Calculations on polar orthorhombic (Pca21) ZrO2 with Ba on 3.12% of the cation sites and compensating vacancies on 1.56% of the O sites ((001) film at 0% biaxial strain, one quasi-random Zr31BaO63 cell, single domain, axis 1 the long one and 3 along the polarization as counted from fluorite) with r2SCAN (remark: not checked against measurements) yield an elastic stiffness C44 of 83 GPa, an elastic stiffness C55 of 76 GPa and an elastic stiffness C66 of 108 GPa.
With harmonic transition-state theory on r2SCAN+rVV10//rev-vdW-DF2, we obtain for the dissociation of adsorbed CH3CHCO into adsorbed CH2CHCO and H on Co(0001) (remark: the same calculation in rev-vdW-DF2 missed its lab check on barriers) a 200 °C forward rate constant, log10(k/s⁻¹) of 8.0, a 300 °C forward rate constant, log10(k/s⁻¹) of 8.9, a 400 °C forward rate constant, log10(k/s⁻¹) of 9.4, a log₁₀(k_−1/s⁻¹), reverse step, per site with θ = 1 for each reacting adsorbate, T = 300 °C of 4.5 and a log10 of the reaction probability per gas-surface collision at 300 °C of 0.0.
With transition-state theory on optB88-vdW//r2SCAN+rVV10, we obtain for the reaction TiCl4 → TiCl2* + Cl* + Cl* (in which further bonds part too) on clean W(110) (1.13 nm² cell, gas at 10 Pa) (remark: r2SCAN+rVV10 missed its lab check on sticking probabilities; an upper limit; no saddle was found; other bonds change too) a log10 of the net rate per site in s⁻¹ at 150 °C, ignoring competing reactions of 4.3, a log10 of the net rate per site in s⁻¹ at 250 °C, ignoring competing reactions of 4.2, a log10 of the net rate per site in s⁻¹ at 350 °C, ignoring competing reactions of 4.2 and a log10 of the net rate per site in s⁻¹ at 450 °C, ignoring competing reactions of 4.2.
Calculations on a full inhibitor layer of pivalic acid (bound by tBuCOOH → C5H9O2* + ½ H2) on clean Cu(111) (1.48 nm² cell, 3.4 molecules per nm²) with r2SCAN+rVV10 (remark: this method missed its lab check on layers' densities and losses) yield an average energy change of the reaction per molecule of -1.00 eV and a ΔE_rxn for re-adsorbing the most weakly bound molecule of -0.93 eV.
With r2SCAN+rVV10, we obtain for aniline adsorbed on a free monolayer of WSe2 (coverage 0.66 per nm², intact) a shortest nonbonded distance from C of the adsorbed species to Se of the substrate surface of 3.48 Å.
With RPBE-D3//r2SCAN+rVV10, we obtain for HBr on the wurtzite ZnO (10-10) surface, bare (coverage 0.75 per nm², reacted: split into Br (on Zn) and H (on O), 1 Br-H bond opened) (remark: not checked against measurements; other products may be lower) an E_ads for reactive adsorption from the gas phase (negative if exothermic) of -2.32 eV.
With ωB97M-V/SMD//B3LYP-D4, we obtain for the second transition state in the aqueous oxidation of the Si-Ge bond of Si(GeH3)2(OH)-GeH3 (a cluster model of SiGe) by HO2⁻ (3 further explicit waters, etchant at 1 mol/L, multistep oxidation; at this point: Ge-O forms, Si-Ge breaks, O-O breaks and H transfer) a Si-Ge Wiberg bond order (bond to the leaving group) of 0.58, an IAO partial charge of the central Si of 0.93 e and a net atomic charge of the leaving Ge from IAO population analysis of 0.07 e.
Calculations on an O atom (bonded to 2 Ga and 1 Zn; 2.99 Å from the defect) at an O vacancy (charge 0; the missing O was bonded to 2 In and 1 Zn; nearest metals In at 1.6 Å, In at 1.7 Å, Zn at 2.2 Å, Ga at 3.2 Å and Zn at 3.3 Å) in amorphous InGaZnO4 of low density (5.24 g/cm³) with HSE06 on r2SCAN geometries (remark: such values missed their lab check; a learned potential made the glass) yield a ¹⁷O quadrupolar coupling constant C_Q of 3.78 MHz.
Calculations on one Al atom on free-standing monolayer 1T-PtS2 with two S vacancies, one in each face and as close as they can be (where it lands, in a periodic sheet of 46 atoms) with r2SCAN+rVV10 yield an E_HOMO − E_vac (atom side) of -5.81 eV and a bottom empty electronic level, measured from the vacuum level on the side where the atom sits of -5.57 eV.
With r2SCAN ΔSCF, we obtain for Y_Si in α-quartz silicon dioxide (charge -1, atom: O with 1 Si at 1.57 Å and 1 Y at 2.09 Å, 2.1 Å from the defect) (remark: such values missed their lab check) a binding-energy shift of the O 1s photoemission peak from its position in the defect-free material of -2.93 eV, an initial-state contribution to the O 1s core-level shift relative to the perfect crystal of -2.44 eV and a final-state relaxation contribution to the O 1s BE shift from the perfect-lattice value of -0.49 eV.
Calculations on gaseous BHMeCl (name: chloro(methyl)borane) with ωB97M-V//ωB97X-D3(BJ) yield a proportion of Cl 3p character in the vertically ionised molecular orbital of 62 %, a proportion of H 1s character in the vertically ionised molecular orbital of 15 %, a proportion of C 2p character in the vertically ionised molecular orbital of 14 %, a proportion of B 2p character in the vertically ionised molecular orbital of 5 % and a r_rms of the orbital vacated on vertical ionisation of 1.7 Å.
With RPBE ΔSCF on r2SCAN+rVV10 geometries, we obtain for an As atom (bonded to 3 H, and to Ru of the surface) of intact adsorbed AsH3 on Ru(0001) slab with an ordered (2×2) overlayer of O adatoms in threefold hcp positions (¼ monolayer) (coverage 0.99 per nm²) (remark: its lab check passed, but had no case like this; its calibration, in a metal, may not carry over; at best metastable, as a reacted form is lower) an As 3d5/2 binding energy (referenced to the Fermi level, calibrated to one measured line) of 42.37 eV.
With RPBE + transition-state theory with r2SCAN vibrations, we obtain for palladium monosilicide (PdSi) (space group No. 62) (0.2 at.% excess Si) (remark: the same calculation in r2SCAN missed its lab check on diffusion in compounds; a lower path may exist) an activation energy for net-transport (non-tracer) diffusion of Pd along the c axis at 300 °C of 2.06 eV, a log₁₀ of the c-axis Pd diffusivity for net mass transport (not the tracer diffusivity) in cm²/s at 100 °C of -29.9, a log₁₀ of the c-axis Pd diffusivity for net mass transport (not the tracer diffusivity) in cm²/s at 300 °C of -20.7 and a log₁₀ of the c-axis Pd diffusivity for net mass transport (not the tracer diffusivity) in cm²/s at 400 °C of -17.9.
Calculations on an inhibitor layer of phenol (bound by phenol → C6H5O* + ½ H2) on clean Mo(110) (1.54 nm² cell, 0.7 molecules per nm²) with r2SCAN+rVV10 yield a mean d(O-Mo) of the bonds to the surface of 2.26 Å, a mean d(C-Mo) of the bonds to the surface of 2.41 Å, a mean charge of a molecule's largest adsorbed fragment from Bader analysis of -1.69 e and a shift in the slab cell's dipole moment on inhibitor coverage, relative to the uninhibited surface (positive end towards vacuum counted as positive) of 0.41 e Å.
With r2SCAN, we obtain for interstitial O in amorphous In-Ga oxide (In:Ga = 1:2) (charge -1, with O bonded to Ga at 1.96 Å, In at 2.14 Å, In at 2.31 Å) (remark: a learned potential made the glass) a Bader effective charge of that O of -1.00 e.
With r2SCAN, we obtain for wurtzite-phase GaN in which arsenic occupies 8.33% of the anion positions (stress-free, Ga48N44As4 cell) (remark: the same calculation in r2SCAN+rVV10 missed its lab check) an ε∞,⊥ of 6.00 and an optical dielectric constant along the c-axis of 6.35.
Calculations on the reaction O-H* + HfCpCl3 → O-HfCl3* + CpH (HfCpCl3 = trichloro(cyclopentadienyl)hafnium) at a full inhibitor layer of (dimethylamino)trimethylsilane (bound by SiMe3(NMe2) + H* → SiC3H9* + C2H7N; 2.5 per nm²) on amorphous HfO2 with 6.7 OH/nm² (1.19 nm² cell) with rev-vdW-DF2//r2SCAN+rVV10 (remark: not checked against measurements; one patch of a glass that a learned potential made) yield a ΔE‡ relative to the separated reactants of 1.19 eV, an activation barrier from the adsorbed state of 1.83 eV, an ETS(inhibited) − ETS(uninhibited), each at its best site of 2.10 eV, an E(adsorbed products) − E(separated reactants) of 0.06 eV and a ΔE, separated reactants → separated products of -0.08 eV.
Calculations on Ga_Si in zincblende GeSi (space group No. 216) with r2SCAN with HSE06 band edges (remark: this method missed its lab check) yield an upper limit of the stable charge-state range of 0.00 e and a minimum stable charge state of -1 e.
With HSE06 ΔSCF on r2SCAN+rVV10 geometries, we obtain for an O atom (bonded to H and C) of gaseous ethanol (EtOH) (isolated molecule) a binding energy Eb of the oxygen 1s level with respect to the vacuum level on a scale anchored to one measured peak of 538.76 eV and an O 1s core-level shift with respect to O bound to 2 H atoms in gaseous H2O of -1.14 eV.
With PBEsol, we obtain for LaScO3 perovskite ((110) film at -2% biaxial strain, space group Pnma, pseudocubic axes a ≤ b, single domain at 0 K and fixed strain) (remark: not checked against measurements) an average static permittivity ⟨εs⟩ of 29.0, an out-of-plane static dielectric constant of 28.6, a static dielectric constant along a of 29.6, a static permittivity εb of 29.6 and a c-axis static κ of 27.8.
With transition-state theory on rev-vdW-DF2//r2SCAN+rVV10 (no better than guessing on published processes), we obtain for the initial uptake of tricarbonyl(trimethylenemethane)ruthenium after the inhibitor butylphosphonic acid (100 Pa; a layer with a one-molecule gap in each cell wherever it stays) on W native oxide (a-WO3 model, OH coverage 4.1 nm⁻²) versus a-SiO2 (OH coverage 4.1 nm⁻²) (precursor at 10 Pa) (remark: this method missed its lab check on sticking probabilities; first steps on ideal surfaces, not a film's selectivity; one patch of a glass that a learned potential made; the limits are for a further step that takes 1 s or no time; the reference surface relaxed to a lower form; the slab has a lower form; this approach missed its lab check on selectivity; uptake on SiO2 may be too high; uptake on oxidised W is rough) a lower bound on log₁₀(r_W,ox/r_SiO2) for oxidized W at 250 °C of 8.0, a lower bound on log₁₀(r_W,ox/r_SiO2) for oxidized W at 350 °C of 4.7, an upper bound of the log10 uptake-rate ratio of oxidised W to SiO2 at 250 °C of 10.7 and an upper bound of the log10 uptake-rate ratio of oxidised W to SiO2 at 350 °C of 9.2.
With BEEF-vdW on rescaled rev-vdW-DF2 geometries, we obtain for Br in place of one Rh atom 2.2 Å below the stepped Rh(211) surface (remark: the same calculation in rev-vdW-DF2 missed its lab check on pure metals) an incorporation energy of Br in place of Rh (Br supplied by gaseous HBr minus ½ H2, displaced atom going to crystalline Rh) of 2.87 eV and a seg. energy (ref. like site at depth 4.5 Å, negative favors this site) of -0.41 eV.
With r2SCAN-D4//ωB97X-D3(BJ), we obtain for the gas-phase dissociative electron attachment e⁻ + SiCl3(OSiH3) → SiCl3⁻ + SiH3O (remark: not checked against measurements) a thermochemical threshold at 0 K of 2.74 eV.
Calculations on As_Zr in m-zirconium oxide (charge -1, no free-carrier scattering, averaged over directions) with r2SCAN + T-matrix and Boltzmann transport (remark: this method missed its lab check on dopants that give free carriers; the defect's scattering is probably a little low; the host's anharmonic force constants fit less well than usual) yield a phononic thermal conductivity at 300 K with 1 × 10¹⁷ defects per cubic centimeter of 10.8 W m-1 K-1, a lattice thermal conductivity at 300 K for a defect concentration of 1 × 10¹⁸ cm⁻³ of 10.8 W m-1 K-1, a κ_lat(300 K) at a defect concentration of 1×10¹⁹ cm⁻³ of 10.6 W m-1 K-1, a phononic thermal conductivity at 300 K with 1 × 10²⁰ defects per cubic centimeter of 9.74 W m-1 K-1 and a κph (T = 300 K, n_def = 1 × 10²¹ cm⁻³) of 6.43 W m-1 K-1.